Simulation summary

Crystal	Symmetry	System	Method	Result
Ni<sub>3</sub>Co<sub>3</sub>Mn<sub>2</sub>	Pmm2, orthorhombic	+2.25% [100]/[001] shear strain	DFT (PBEsol)	calculated E<sub>g</sub> 0.00 eV
TaNbC2	P4/mmm	-	DFT (PBE)	formation enthalpy -0.64 eV/atom
SnSi<sub>3</sub>C<sub>2</sub>Ge<sub>2</sub>	Pmm2, orthorhombic	-	DFT (r2SCAN)	average volume per atom 16.5 Å3/atom
Zn2InAl3O8	Cm	+2% uniaxial strain along [100]	HSE06@PBE	calculated E<sub>g</sub> 3.84 eV